DFT results

HSE06 gives Li substituting for Ga in wurtzite gallium nitride (charge +1, spin 3/2, about Cs symmetry, nucleus: Ga with 4 N at 1.93 to 1.95 Å, 1.95 Å from the atom with the most spin, mean of 2 alike) (remark: a lower, rearranged state exists; the ground state is unsure) a quadrupole coupling eQVzz/h of ⁶⁹Ga of 15.0 MHz, a field-gradient asymmetry η of 0.17, a net spin on the atom (in its Voronoi cell) of -0.005 electrons, a net s spin on the atom (in its PAW sphere) of -0.006 electrons, a net p spin on the atom (in its PAW sphere) of -0.007 electrons and a net d spin on the atom (in its PAW sphere) of 0.011 electrons.